r2SCAN+rVV10 run on Rb2Y2SeS3 [P3m1] finished: hole effective mass mh* in the (001) plane = 0.65 mₑ
DFT (r2SCAN) run on GdBi2O4I [P4/mmm] finished: rate of change of the band gap with pressure = 101 meV/GPa, calculated volumetric deformation potential of the energy gap = -6.53 eV, slope of ln(magnetic moment) vs. ln(volume) = 0.01, incompressibility K = 64.7 GPa
r2SCAN+U run on BiCrTiO6 [P4_2nm] finished: formation enthalpy = -2.1 eV atom⁻¹
r2SCAN shifted to the HSE06 gap + spin-orbit coupling run on BiCdO2At [P2_1/m] finished: long-wavelength index of refraction = 2.51, optical dielectric constant = 6.32, 589 nm refractive index = 2.86, birefringence in the long-wavelength limit = 0.194, birefringence at a wavelength of 589 nm = 0.215, photon energy at which the direct absorption coefficient reaches 1 μm⁻¹ = 2.01 eV
r2SCAN+rVV10 run on C4H6LiN3O6 [P-1] finished: electron effective mass m* = 3.30 mₑ
DFT (r2SCAN) run on Ba2ZnGe3 [Fmmm] finished: calculated band-gap energy = 0.0 eV
hybrid DFT (HSE06) run on LiBeInBr4 [P2_1/m] finished: calculated direct band gap = 4.48 eV, calculated SOC-corrected band gap = 4.11 eV
DFT (r2SCAN) run on BaAgIn2Pb [I4mm] finished: D(EF) with spin-orbit interaction = 0.24 per eV per atom